crystal	theory	result
the insertion of Si(SiH3)2 into H3Si-OSiH3	CCSD(T) (PySCF, jul-cc-pV(D+d)Z)	insertion barrier height -30.75 kJ mol⁻¹
oxidative addition of the H3Si–SiH3 bond to SiHCl	CCSD(T) at the basis limit	insertion barrier height 22.90 kJ mol⁻¹; energy change of the reaction -186.19 kJ mol⁻¹; singlet-triplet energy difference of the attacking reactant 148.18 kJ mol⁻¹
the insertion of SiHCl into HOH2Si-NH2	CCSD(T) (PySCF, basis: cc-pV(T+d)Z)	insertion barrier height -24.17 kJ mol⁻¹
oxidative addition of the H3Si–OH bond to AlF	MP2 (Psi4)	insertion barrier height 50.27 kJ mol⁻¹
oxidative addition of the H3Si–SiH3 bond to SiCl2	CCSD(T) (PySCF, basis: cc-pV(T+d)Z)	insertion barrier height 87.53 kJ mol⁻¹
oxidative addition of the H3SiH2Si–NH2 bond to BF	ωB97M-V (PySCF, def2-TZVPD)	insertion barrier height 9.32 kJ mol⁻¹
oxidative addition of the H3Si–GeH3 bond to BCl	CCSD(T) at the basis limit	insertion barrier height 57.58 kJ mol⁻¹; energy change of the reaction -207.87 kJ mol⁻¹; singlet-triplet energy difference of the attacking reactant 247.59 kJ mol⁻¹
the insertion of Al(SiH3) into H3Si-SiH2Cl	CCSD(T) at the basis limit	insertion barrier height 17.85 kJ mol⁻¹; energy change of the reaction -125.89 kJ mol⁻¹; singlet-triplet energy difference of the attacking reactant 142.10 kJ mol⁻¹